Relaxed structures from a DFT study of pyridine adsorbed on a free monolayer of MoSe2

They can include metastable forms and reference structures, such as a clean host or a free molecule. Learned potentials proposed many of the starting structures, and made any amorphous part.

A slab (C5H5Mo16NSe32), relaxed in r2SCAN+rVV10 with the first atom held:
59
Lattice="13.2216 0 0 -6.6108 11.4502 0 0 0 24" pbc="T T F"
Se 1.653 0.954 5
Se 4.957 0.955 4.999
Se 8.264 0.951 5.003
Se 11.569 0.951 5.003
Se 0.001 3.814 5.004
Se 3.305 3.814 5.006
Se 6.609 3.814 5.004
Se 9.916 3.813 5.003
Se -1.65 6.675 5
Se 1.654 6.676 5.005
Se 4.957 6.676 5.005
Se 8.261 6.675 5
Se -3.306 9.539 4.993
Se 0.003 9.538 5
Se 3.305 9.538 5.003
Se 6.608 9.537 5
Mo 0.001 1.905 6.659
Mo 3.305 1.904 6.66
Mo 6.609 1.905 6.658
Mo 9.916 1.905 6.66
Mo -1.652 4.768 6.659
Mo 1.653 4.767 6.662
Mo 4.958 4.767 6.662
Mo 8.263 4.768 6.659
Mo -3.305 7.63 6.651
Mo -0.001 7.631 6.659
Mo 3.305 7.631 6.662
Mo 6.611 7.631 6.659
Mo -4.959 10.495 6.652
Mo -1.652 10.495 6.651
Mo 1.653 10.493 6.659
Mo 4.958 10.493 6.659
Se 1.653 0.948 8.317
Se 4.957 0.948 8.316
Se 8.262 0.951 8.316
Se 11.57 0.951 8.316
Se -0.001 3.812 8.317
Se 3.305 3.811 8.319
Se 6.611 3.812 8.316
Se 9.916 3.814 8.316
Se -1.656 6.678 8.314
Se 1.651 6.677 8.317
Se 4.959 6.677 8.317
Se 8.266 6.678 8.315
Se -3.305 9.54 8.294
Se -0.003 9.541 8.313
Se 3.305 9.54 8.317
Se 6.614 9.541 8.314
H -5.353 10.883 11.436
H -1.243 10.874 11.433
N -3.298 10.989 11.431
C -4.438 10.298 11.484
C -2.16 10.293 11.482
C -3.304 8.201 11.635
H -1.153 8.397 11.611
H 7.769 8.407 11.615
C -4.495 8.912 11.585
C -2.109 8.907 11.583
H -3.306 7.119 11.702

A slab (C5H5Mo16NSe32), relaxed in r2SCAN+rVV10 with the first atom held:
59
Lattice="13.2216 0 0 -6.6108 11.4502 0 0 0 24" pbc="T T F"
Se 1.653 0.954 5
Se 4.962 0.952 5.008
Se 8.265 0.953 5.012
Se 11.568 0.953 5.007
Se 0.001 3.819 5.007
Se 3.307 3.819 5.007
Se 6.613 3.816 5.012
Se 9.918 3.816 5.012
Se -1.651 6.678 5.013
Se 1.653 6.68 5.013
Se 4.958 6.679 5.011
Se 8.265 6.678 5.012
Se -3.301 9.539 5.008
Se 0.002 9.54 5.013
Se 3.305 9.541 5.013
Se 6.609 9.54 5.007
Mo 0 1.909 6.66
Mo 3.307 1.908 6.659
Mo 6.612 1.907 6.668
Mo 9.918 1.907 6.668
Mo -1.65 4.769 6.668
Mo 1.653 4.769 6.666
Mo 4.959 4.77 6.667
Mo 8.265 4.77 6.669
Mo -3.304 7.633 6.667
Mo 0.001 7.633 6.67
Mo 3.307 7.633 6.67
Mo 6.612 7.633 6.666
Mo -4.957 10.495 6.659
Mo -1.652 10.495 6.667
Mo 1.654 10.496 6.67
Mo 4.96 10.497 6.666
Se 1.654 0.954 8.304
Se 4.955 0.955 8.322
Se 8.265 0.955 8.325
Se 11.574 0.956 8.324
Se 0.002 3.812 8.325
Se 3.306 3.812 8.321
Se 6.611 3.816 8.324
Se 9.919 3.815 8.325
Se -1.652 6.677 8.325
Se 1.654 6.676 8.325
Se 4.96 6.678 8.324
Se 8.264 6.679 8.324
Se -3.308 9.543 8.322
Se 0 9.542 8.326
Se 3.309 9.543 8.325
Se 6.614 9.544 8.321
H 6.037 11.373 11.438
C 0.411 0.379 11.498
N 0.441 1.713 11.456
C 1.64 2.297 11.518
H 1.645 3.383 11.477
C 2.836 1.594 11.624
H -5.153 9.955 11.624
C -5.063 11.035 11.603
C 2.787 0.207 11.667
H 3.779 2.125 11.663
H -2.914 11.073 11.739

A slab (C5H5Mo16NSe32), relaxed in r2SCAN+rVV10 with the first atom held:
59
Lattice="13.2216 0 0 -6.6108 11.4502 0 0 0 24" pbc="T T F"
Se 1.653 0.954 5
Se 4.958 0.952 5.006
Se 8.26 0.951 5.003
Se 11.569 0.953 4.995
Se 0 3.818 5.002
Se 3.305 3.816 5.005
Se 6.61 3.815 5.006
Se 9.916 3.818 5.002
Se -1.652 6.679 5.007
Se 1.651 6.678 5.006
Se 4.957 6.677 5.005
Se 8.264 6.678 5.005
Se -3.304 9.54 5.006
Se -0.001 9.54 5.007
Se 3.302 9.539 5.002
Se 6.613 9.539 5
Mo 0.001 1.908 6.655
Mo 3.304 1.907 6.66
Mo 6.611 1.906 6.662
Mo 9.915 1.907 6.654
Mo -1.652 4.768 6.661
Mo 1.651 4.769 6.662
Mo 4.957 4.769 6.662
Mo 8.263 4.769 6.661
Mo -3.306 7.632 6.663
Mo 0 7.632 6.664
Mo 3.305 7.632 6.661
Mo 6.611 7.632 6.659
Mo -4.959 10.497 6.659
Mo -1.653 10.495 6.663
Mo 1.653 10.495 6.662
Mo 4.958 10.493 6.653
Se 1.649 0.956 8.317
Se 4.956 0.954 8.319
Se 8.267 0.954 8.317
Se 11.569 0.952 8.298
Se -0.001 3.811 8.319
Se 3.304 3.814 8.318
Se 6.611 3.815 8.318
Se 9.917 3.811 8.316
Se -1.653 6.676 8.319
Se 1.653 6.677 8.319
Se 4.958 6.678 8.317
Se 8.262 6.678 8.318
Se -3.308 9.543 8.318
Se 0.001 9.541 8.319
Se 3.309 9.542 8.317
Se 6.609 9.543 8.314
N -0.367 1.692 11.428
H -5.949 11.36 11.401
C 12.896 0.359 11.472
C 11.653 2.266 11.508
H -1.581 3.352 11.464
C 10.464 1.554 11.631
H 5.255 9.927 11.616
C 5.156 11.006 11.594
C 10.524 0.168 11.675
H 9.518 2.079 11.684
H 3.009 11.027 11.761

A slab (C5H5Mo16NSe32), relaxed in r2SCAN+rVV10 with the first atom held:
59
Lattice="13.2216 0 0 -6.6108 11.4502 0 0 0 24" pbc="T T F"
Se 1.653 0.954 5
Se 4.958 0.955 5.006
Se 8.262 0.955 5.006
Se 11.564 0.955 5
Se -0.002 3.818 4.993
Se 3.307 3.816 5
Se 6.61 3.817 5.004
Se 9.912 3.816 5
Se -1.654 6.683 5
Se 1.651 6.684 5
Se 4.957 6.681 5.004
Se 8.262 6.681 5.004
Se -3.306 9.544 5.004
Se -0.001 9.544 5.006
Se 3.303 9.544 5.004
Se 6.609 9.543 5.003
Mo -0.003 1.908 6.652
Mo 3.303 1.91 6.659
Mo 6.61 1.91 6.662
Mo 9.916 1.911 6.661
Mo -1.656 4.772 6.652
Mo 1.652 4.772 6.652
Mo 4.957 4.772 6.659
Mo 8.264 4.771 6.659
Mo -3.307 7.635 6.659
Mo -0.001 7.634 6.659
Mo 3.304 7.635 6.659
Mo 6.61 7.635 6.66
Mo -4.959 10.497 6.659
Mo -1.655 10.497 6.662
Mo 1.651 10.498 6.662
Mo 4.957 10.499 6.659
Se 1.647 0.957 8.314
Se 4.955 0.956 8.318
Se 8.264 0.957 8.319
Se 11.569 0.958 8.316
Se -0.002 3.818 8.295
Se 3.301 3.819 8.315
Se 6.61 3.819 8.317
Se 9.918 3.819 8.317
Se -1.654 6.677 8.314
Se 1.652 6.677 8.315
Se 4.956 6.68 8.316
Se 8.263 6.679 8.316
Se -3.308 9.543 8.317
Se -0.001 9.542 8.318
Se 3.306 9.543 8.317
Se 6.609 9.545 8.316
H -0.187 1.365 11.435
N -1.248 3.128 11.441
C -0.102 2.447 11.487
C -1.167 4.459 11.496
H -2.112 4.995 11.452
H 2.045 2.438 11.609
C 1.149 3.047 11.585
C 1.217 4.433 11.639
C 0.033 5.156 11.593
H 0.034 6.239 11.625
H 2.173 4.938 11.706
